Simulation summary

According to LAK on r2SCAN geometries, BP (F-43m) with C on 3.12% of the B sites (1.3×10²¹ cm⁻³) (periodic array of neutral dopants, at the undoped r2SCAN lattice, no spin-orbit coupling) (remark: not checked against measurements) has a band-unfolding weight on the Fermi surface of 60 %, a carbon admixture in the band at the Fermi energy of 7.7 % and a projected weight of the undoped band on the atom to be replaced, at the Fermi surface of 1.2 %. According to r2SCAN, the P-4m2 phase of GaAlAs<sub>2</sub> in which cadmium substitutes for 12.5% of the aluminum atoms (1.4×10²¹ dopants per cm³) (ordered alloy, neutral dopants in a periodic supercell, undoped r2SCAN lattice parameters, without SOC) (remark: not checked against measurements) has a band-unfolding weight on the Fermi surface of 67 %, a cadmium admixture in the band at the Fermi energy of 6.8 % and a projected weight of the undoped band on the atom to be replaced, at the Fermi surface of 1.1 %. At the LAK on r2SCAN geometries level, V-doped Ge (Fd-3m, 3.12 at.% substitutional V, 1.4×10²¹ cm⁻³) (non-SOC calculation, ordered array of neutral impurities, host at its undoped r2SCAN lattice constants, conduction band edge defined at L) (remark: not checked against measurements) shows a band-unfolding weight on the Fermi surface of 68 %, a vanadium admixture in the band at the Fermi energy of 19 % and a projected weight of the undoped band on the atom to be replaced, at the Fermi surface of 3.1 %. According to LAK on r2SCAN geometries, 3C-SiC (F-43m) with S on 3.12% of the C sites (1.5×10²¹ cm⁻³) (periodic array of neutral dopants, at the undoped r2SCAN lattice, no spin-orbit coupling) (remark: not checked against measurements) has a band-unfolding weight on the Fermi surface of 62 %, a sulfur admixture in the band at the Fermi energy of 4.3 % and a projected weight of the undoped band on the atom to be replaced, at the Fermi surface of 0.9 %. According to HSE06 on r2SCAN geometries, CdTe:Sb (F-43m, N_Sb = 9.0×10²⁰ cm⁻³, 6.25% of Te sites) (periodic impurity array (q = 0), undoped r2SCAN+rVV10 latt. params., w/o SOC) (remark: not checked against measurements) has a band-unfolding weight on the Fermi surface of 64 %, an antimony admixture in the band at the Fermi energy of 22 % and a projected weight of the undoped band on the atom to be replaced, at the Fermi surface of 5.3 %.